{"formula": "clean (110) surface of tungsten", "case": "reaction Hf(MeCp)2Me(OMe) → C14H19HfO* + H* (by C-H scission; Hf(MeCp)2Me(OMe) = methoxo(methyl)bis(methylcyclopentadienyl)hafnium) at a full inhibitor layer of butanethiol (bound by BuSH → C4H9S* + ½ H2; 6.1 per nm²), less one molecule per cell,, 1.48 nm² supercell", "xc": "r²SCAN+rVV10", "remark": "an unconfirmed saddle; the reference layer relaxed to a lower form", "QTAIM charge of the reacting W atom at the transition state [e]": 0.30, "QTAIM charge of the reacting C atom at the transition state [e]": -0.23, "QTAIM charge of the reacting H atom at the transition state [e]": -0.18}